{"formula": "La2WN4(001)", "sg": "Fddd, #70", "case": "6.6 Å thick film", "xc": "BEEF-vdW", "electron affinity [eV]": 3.8}
{"formula": "Cs2ThI6", "sg": "P-3m1", "case": "(0001) surface, 13.7 Å film", "xc": "HISS", "electron affinity [eV]": 2.4}
{"formula": "SiBiTe3", "case": "two-dimensional (2D) nanosheet", "xc": "v2-sregTM", "electron affinity [eV]": 3.9}
{"formula": "SrIn2I4(100)", "sg": "C2/m, #12", "case": "18.2 Å thick film", "xc": "mBEEF", "electron affinity [eV]": 3.3}
{"formula": "CsRbPdSe2(010)", "sg": "Imm2, #44", "case": "19.0 Å thick film", "xc": "HSE12", "electron affinity [eV]": 3.1}
{"formula": "HfSeTe(110)", "sg": "F-43m, #216", "case": "11.0 Å thick film", "xc": "HSE06", "electron affinity [eV]": 5.0}
{"formula": "lakargiite (CaZrO3)", "case": "(001) face, 11.1 Å thick film", "xc": "HSE06", "electron affinity [eV]": 1.4}
{"formula": "CdZnO2(110)", "sg": "Cmc2_1, #36", "case": "9.1 Å thick film", "xc": "r2SCAN+D3(BJ)", "remark": "doubtful: the cells may differ in a second way, such as a distortion that only some of them made, so their differences needn't come from the stated change", "electron affinity [eV]": 5.0}
{"formula": "RbGeSbBr6(11-20)", "sg": "P312, #149", "case": "7.2 Å thick film", "xc": "HLE16", "electron affinity [eV]": 4.9}
{"formula": "MgCd2HgTe4", "case": "(11-20) film, about 9 Å thick, with S for the outermost Te", "xc": "r²SCAN", "electron affinity [eV]": 4.3}
{"formula": "Mg2ZnN2(110)", "sg": "I4/mmm, #139", "case": "8.8 Å thick film", "xc": "HSE06", "electron affinity [eV]": 3.0}
{"formula": "BiNbO4", "sg": "C2/c", "case": "(010) surface, 5.6 Å film", "xc": "LDA", "electron affinity [eV]": 5.1}
{"formula": "ZrGe2O6(10-11)", "sg": "P-31m, #162", "case": "12.4 Å thick film", "xc": "LDA", "electron affinity [eV]": 4.2}
{"formula": "B2NAs", "sg": "C2", "case": "sheet, 2 layers", "xc": "r2SCAN+D3(BJ)", "electron affinity [eV]": 3.7}
{"formula": "CdZn4Te5(010)", "sg": "Cm, #8", "case": "6.5 Å thick film", "xc": "r²SCAN", "electron affinity [eV]": 3.5}
{"formula": "ScSbSe2Te", "case": "neutral vacant tellurium site (next to 3 Sb) in a sheet, 30-atom host supercell", "xc": "HSE06", "remark": "doubtful", "electron affinity [eV]": 4.4}
{"formula": "NiTaO4(110)", "sg": "I4_1md, #109", "case": "4.6 Å thick film", "xc": "HSE06", "electron affinity [eV]": 6.1}
{"formula": "RaFAt(101)", "sg": "P4/nmm, #129", "case": "8.3 Å thick film", "xc": "r²SCAN", "electron affinity [eV]": 1.1}
{"formula": "monoclinic HfO2", "sg": "P21/c", "case": "(110) surface, 3.6 Å film", "xc": "HSE12", "electron affinity [eV]": 2.0, "measured": "HfO2 (phase not stated): electron affinity = 2.7 eV"}
{"formula": "CaP3(100)", "sg": "C2/m, #12", "case": "7.9 Å thick film", "xc": "r²SCAN", "electron affinity [eV]": 4.0}
{"formula": "ZnMoN2(11-20)", "sg": "P6_3/mmc, #194", "case": "4.3 Å thick film", "xc": "LDA", "electron affinity [eV]": 4.6}
{"formula": "MnZn2N3(100)", "sg": "Cmc2_1, #36", "case": "9.4 Å thick film", "xc": "HSE06", "remark": "not the ground state; doubtful", "electron affinity [eV]": 4.2}
{"formula": "CdGa2SnO6(001)", "sg": "C2/c, #15", "case": "5.5 Å thick film", "xc": "PBEsol", "electron affinity [eV]": 4.8}
{"formula": "Cs2CaI4(100)", "sg": "I4/mmm, #139", "case": "6.0 Å thick film", "xc": "HISS", "electron affinity [eV]": 1.5}
{"formula": "Ga2TeS", "case": "two-dimensional (2D) nanosheet", "xc": "HSE06", "remark": "doubtful", "electron affinity [eV]": 3.6}
{"formula": "CaHe2ZrF6", "sg": "Fm-3m", "case": "(110) surface, 12.1 Å film", "xc": "PBEsol", "electron affinity [eV]": 3.0}
{"formula": "AlSiTe", "sg": "R-3m, #166", "case": "two-dimensional (2D) nanosheet, layer count 2", "xc": "r2SCAN+SOC", "electron affinity [eV]": 3.4}
{"formula": "Ga2SeS", "sg": "P-3m1, #164", "case": "two-dimensional (2D) nanosheet, 1L nanosheet", "xc": "HSE06@PBE", "remark": "doubtful", "electron affinity [eV]": 3.2}
{"formula": "In2PSb(010)", "sg": "Cm, #8", "case": "4.4 Å thick film", "xc": "PBEsol", "electron affinity [eV]": 3.6}
{"formula": "Sr2ZrTiO6(100)", "sg": "I4/m, #87", "case": "5.6 Å thick film", "xc": "r²SCAN", "electron affinity [eV]": 1.6}
{"formula": "CsCdInP2(100)", "sg": "C2/m, #12", "case": "13.7 Å thick film", "xc": "sX-LDA", "electron affinity [eV]": 3.0}
{"formula": "LiAlP2S6", "case": "Se substituting for P in a sheet, 1 in 8", "xc": "sX-LDA", "remark": "doubtful", "electron affinity [eV]": 4.9}